Simulation summary

aqueous [TiO(C9H6NO)(OH)3]²⁻, distorted octahedral, singlet, ligand bound by 1 phenolic O and 1 ring N; ligand, in any protonation state: 8-hydroxyquinolinate | ωB97M-V/SMD//B3LYP-D4 with no outer waters | IAO partial charge of Ti 1.33 e | intrinsic atomic orbital charge on the 8-hydroxyquinolinate ligand -0.65 e | mean IAO partial charge on the OH ligands -0.60 e | IAO-derived charge on the oxo (=O) ligand -0.87 e | most positive IAO partial charge among the hydrogen atoms 0.369 e